DFT results

I abstraction from adsorbed Al(CH3CH(CH2)CH3)3I, yielding Al(CH3CH(CH2)CH3)3* + I*, on the Al/Cu-terminated (001) face of η2-CuAl (axes b < c < a) / harmonic transition-state theory on r2SCAN+rVV10//rev-vdW-DF2 (remark: the same calculation in rev-vdW-DF2 missed its lab check on barriers) / log10 of the forward rate constant in s⁻¹ (200 °C) 9.3 / log10 of the forward rate constant in s⁻¹ (300 °C) 10.0 / log10 of the forward rate constant in s⁻¹ (400 °C) 10.4